Simulation summary

formula & symmetry & method & result \\
\hline
ZrMoO₄ & C2/m & r2SCAN+U & electron mass (at 28° from [101]) 1.3 m_e; electron mass (along b) 3.1 m_e; electron mass (at 11° from [10−1]) 8.0 m_e \\
NaCaFe2Cl8 & P-1 & r2SCAN+U+rVV10 & electron mass (along c) 6.3 m_e; electron mass (at 16° from the normal to the ac plane) 34 m_e \\
KSbB₂O₆ & Cc & r2SCAN & electron mass (at 7° from the normal to the ab plane) 0.55 m_e; electron mass (at 7° from a) 0.60 m_e; electron mass (along b) 0.88 m_e \\
Na₂SrIrO₄ & I-4m2 & r2SCAN & electron mass (in the ab plane) 18 m_e; electron mass (along c) 42 m_e \\
La₂BiH₂I & P-3m1 & r2SCAN & electron mass (in the ab plane) 0.43 m_e; electron mass (along c) 0.58 m_e \\
YAgSnS₃ & P2₁/m & r2SCAN & electron mass (along b) 0.58 m_e; electron mass (at 3° from a) 0.60 m_e; electron mass (at 3° from the normal to the ab plane) 2.4 m_e \\
TlLuTe₂ & R-3m & r2SCAN+rVV10 & electron mass (in the ab plane) 0.34 m_e; electron mass (along c) 1.9 m_e \\
Yb(H₂SO₄)₂(HSO₄)₂ & P-1 & r2SCAN+rVV10 & electron mass (at 3° from b) 0.54 m_e; electron mass (at 23° from [101]) 0.55 m_e; electron mass (at 5° from [10−1]) 0.56 m_e \\
K₂Zn₆O₇ & P4₂/mnm & r2SCAN & electron mass (in the ab plane) 0.30 m_e; electron mass (along c) 0.26 m_e \\
GdSb₃O₉ & P2₁/m & r2SCAN & electron mass (at 2° from the normal to the ab plane) 0.38 m_e; electron mass (at 2° from a) 0.44 m_e; electron mass (along b) 0.45 m_e \\
Rb₃LiMn₂Br₈ & P-3m1 & r2SCAN+U+rVV10 & electron mass (in the ab plane) 0.59 m_e; electron mass (along c) 0.54 m_e \\
BaAgScS₃ & P2₁/m & r2SCAN & electron mass (along b) 0.40 m_e; electron mass (at 6° from a) 0.47 m_e; electron mass (at 6° from the normal to the ab plane) 2.4 m_e \\
Sr₂VO₄ & P2₁/c & r2SCAN+U & electron mass (along b) 7.9 m_e \\
Ba₃LaScS₆ & R-3c & r2SCAN+rVV10 & electron mass (in the ab plane) 6.7 m_e; electron mass (along c) 0.53 m_e \\
C₁₂H₂₀F₂GeN₂O₂ & C2/c & r2SCAN+rVV10 & electron mass (along b) 2.4 m_e; electron mass (at 5° from a) 5.1 m_e; electron mass (at 5° from the normal to the ab plane) 10 m_e \\
Sr2GeS4 & Pnma & r2SCAN+rVV10 & electron mass (along b) 0.32 m_e; electron mass (along c) 0.57 m_e; electron mass (along a) 2.2 m_e \\